Compound; Space group; System; Theory; Remark; Result
Nd₂CoS; R3̄m; -; r2SCAN meta-GGA; 4f moments left out; net moment 0.00 μB per atom
Pd₂Te; Pnma; (010)-oriented surface; r2SCAN meta-GGA; -; surface energy 0.34 J/m²
Y₂Ru₃Ge₅; Ibam; -; r2SCAN meta-GGA; -; "highest vibration at Γ, without the longitudinal shift 301 cm⁻¹; lowest optical vibration -57 cm⁻¹"
distorted-rutile NbO₂; I4₁/a; (110)-oriented surface; r2SCAN meta-GGA; -; surface energy 1.23 J/m²